formula & case & theory & result \\
\hline
first transition state in the aqueous cleavage of the Si-As bond of SiH2(OH)-AsH2 (a cluster model of arsenic-doped silicon) by acid hydrolysis with H3O⁺ & 3 further explicit waters, etchant at 1 mol/L, associative path; at this point: 2 H transfers & ωB97M-V/SMD//B3LYP-D4 & Si–As(leaving group) Wiberg bond index 0.87; q_IAO(central Si) 1.03 e; IAO partial charge of the leaving arsenic atom 0.22 e \\
second transition state in the aqueous oxidation of the Si-As bond of SiH2(OH)-AsH2 (a cluster model of arsenic-doped silicon) by H2SO5 & 3 further explicit waters, etchant at 1 mol/L, its parts already together, multistep oxidation; at this point: Si-O forms and Si-As breaks & ωB97M-V/SMD//B3LYP-D4 & Si–As(leaving group) Wiberg bond index 0.71; q_IAO(central Si) 1.08 e; IAO partial charge of the leaving arsenic atom 0.88 e; Wiberg bond index (WBI) for the incipient Si–O bond 0.26 \\